Computed values

Zn2Cr3AlSe8 in No. 166, neutral vacant Se site (next to 1 Al, 2 Cr and 1 Zn), 28 atoms/cell
functional: SOGGA
remark: doubtful: the moment doesn't fit the electron count, so bands are partly filled on this k-mesh
net spin magnetization integrated over the cell: 19.78 μB
maximum local spin moment: 3.321 μB

CoNi3Al2 in P4mm, Zn substituting for Al (next to 4 Co and 4 Ni), 1 in 8
functional: DFT (PBEsol)
remark: doubtful
net spin magnetization integrated over the cell: 4.484 μB